| formula | symmetry | lab value | method | result |
|---|---|---|---|---|
| SrFeP2O7 | No. 14 | - | r2SCAN+U | highest phonon frequency 1198 cm-1; highest longitudinal phonon frequency at gamma 1198 cm-1; mean phonon frequency 473 cm-1; Debye temperature of the mean phonon frequency 908 K; widest phonon gap 166 cm-1; zero point energy 88.1 meV/atom |
| Sr2CaP4 | No. 43 | - | r2SCAN+rVV10 | highest phonon frequency 412 cm-1; highest longitudinal phonon frequency at gamma 411 cm-1; mean phonon frequency 195 cm-1; Debye temperature of the mean phonon frequency 374 K; widest phonon gap 72 cm-1; zero point energy 36.3 meV/atom |
| L12 PdCu3 | Pm-3m | PdCu3 (Fm-3m): Debye temperature = 323 K (calorimetric, disordered) | DFT-r2SCAN | highest phonon frequency 257 cm-1; mean phonon frequency 162 cm-1; Debye temperature of the mean phonon frequency 310 K; widest phonon gap 0 cm-1; zero point energy 30.1 meV/atom; isochoric specific heat at 298 K 0.318 J/(g K) |
| LaAgZnAs2 | No. 156 | - | DFT-r2SCAN | highest phonon frequency 204 cm-1; highest longitudinal phonon frequency at gamma 201 cm-1 |
| La3ONS2 | C2/m | - | DFT-r2SCAN | highest phonon frequency 599 cm-1; highest longitudinal phonon frequency at gamma 598 cm-1; mean phonon frequency 219 cm-1; Debye temperature of the mean phonon frequency 420 K; widest phonon gap 7 cm-1; zero point energy 40.7 meV/atom |
| Er4Rh7Sb6 | No. 229 | - | DFT-r2SCAN | highest phonon frequency 231 cm-1; mean phonon frequency 130 cm-1; Debye temperature of the mean phonon frequency 250 K; widest phonon gap 0 cm-1; zero point energy 24.2 meV/atom; isochoric specific heat at 298 K 0.193 J/(g K) |
| Ca(HF2)2 | Fddd | - | DFT-r2SCAN | highest phonon frequency 2003 cm-1; highest longitudinal phonon frequency at gamma 2003 cm-1; mean phonon frequency 554 cm-1; Debye temperature of the mean phonon frequency 1063 K; widest phonon gap 455 cm-1; zero point energy 103.0 meV/atom |
| helium | No. 225 | - | r2SCAN+rVV10 | highest phonon frequency 15 cm-1; mean phonon frequency 10 cm-1; Debye temperature of the mean phonon frequency 19 K; widest phonon gap 0 cm-1; zero point energy 1.8 meV/atom; isochoric specific heat at 298 K 6.23 J/(g K) |
| Cu3Sn | No. 194 | - | DFT-r2SCAN | highest phonon frequency 221 cm-1; mean phonon frequency 133 cm-1; Debye temperature of the mean phonon frequency 254 K; widest phonon gap 0 cm-1; zero point energy 24.6 meV/atom; isochoric specific heat at 298 K 0.311 J/(g K) |
| hexagonal close-packed zirconium | - | Debye temperature = 290 K (hexagonal) | DFT-r2SCAN | highest phonon frequency 206 cm-1; mean phonon frequency 131 cm-1; Debye temperature of the mean phonon frequency 252 K; widest phonon gap 0 cm-1; zero point energy 24.4 meV/atom; isochoric specific heat at 298 K 0.264 J/(g K) |
| Ba(BrO3)2 | Fdd2 | - | DFT-r2SCAN | highest phonon frequency 872 cm-1; highest longitudinal phonon frequency at gamma 872 cm-1; mean phonon frequency 323 cm-1; Debye temperature of the mean phonon frequency 620 K; widest phonon gap 316 cm-1; zero point energy 60.1 meV/atom |
| Na4Ag2AsP | No. 38 | - | DFT-r2SCAN | highest phonon frequency 329 cm-1; highest longitudinal phonon frequency at gamma 329 cm-1; mean phonon frequency 139 cm-1; Debye temperature of the mean phonon frequency 267 K; widest phonon gap 49 cm-1; zero point energy 25.9 meV/atom |
| RuBi4I2 | No. 87 | - | r2SCAN+rVV10 | highest phonon frequency 274 cm-1; mean phonon frequency 91 cm-1; Debye temperature of the mean phonon frequency 175 K; widest phonon gap 40 cm-1; zero point energy 17.0 meV/atom; isochoric specific heat at 298 K 0.143 J/(g K) |
| Ba3Mn2ZrO9 | P63/mmc | - | r2SCAN+U | highest phonon frequency 781 cm-1; mean phonon frequency 325 cm-1; Debye temperature of the mean phonon frequency 624 K; widest phonon gap 27 cm-1; zero point energy 60.5 meV/atom; isochoric specific heat at 298 K 0.393 J/(g K) |
| Bi2MgO4 | No. 12 | - | DFT-r2SCAN | highest phonon frequency 616 cm-1; highest longitudinal phonon frequency at gamma 616 cm-1; mean phonon frequency 290 cm-1; Debye temperature of the mean phonon frequency 556 K; widest phonon gap 0 cm-1; zero point energy 53.9 meV/atom |
| BeBr2 | Ibam | - | r2SCAN+rVV10 | highest phonon frequency 611 cm-1; mean phonon frequency 229 cm-1; Debye temperature of the mean phonon frequency 439 K; widest phonon gap 174 cm-1; zero point energy 42.6 meV/atom; isochoric specific heat at 298 K 0.384 J/(g K) |